Computed values

boron nitride (BN) (F4̄3m), complex formed by a substitutional magnesium impurity at the boron site and hydrogen at an interstitial site (Mg_B–Hᵢ), charge -1, spin 1/2, about C3v symmetry, nucleus: N with 4 B at 1.56 to 1.57 Å, 3.09 Å from the atom with the most spin
functional: r2SCAN on HSE06 geometries
remark: this charge is never the stable one
quadrupolar coupling constant CQ for nitrogen-14: -0.01 MHz
N↑ − N↓ in the atom's Voronoi cell: 0.002 electrons